DFT results

HSE06 on r2SCAN geometries predicts that an O atom (bonded to 2 In and 2 Ga; to 1 In and 2 Ga without the defect; 3.28 Å from the defect) at interstitial H (charge +1; as a hydroxyl; nearest metals In at 2.6 Å, In at 2.7 Å, Ga at 3.0 Å, Ga at 3.0 Å and Zn at 3.4 Å) in InGaZnO$_{4}$ in the amorphous phase (remark: such values missed their lab check; a learned potential made the glass) has a ¹⁷O quadrupolar coupling constant C_Q of -2.91 MHz.